Simulation summary

CaPd$_2$Sb(100) slab (space group Pnma), 11.3 Å slab
functional: HSE
calculated band gap: 0.00 eV